- indium zinc oxide (amorphous, 1 In per 3 Zn), hydroxyl's O at an O vacancy holding two H (charge +2): HSE06 ΔSCF on r2SCAN geometries (remark: a learned potential made the glass) scatter (1σ) of the core-level O 1s binding-energy shift (over 7 sites) 0.33 eV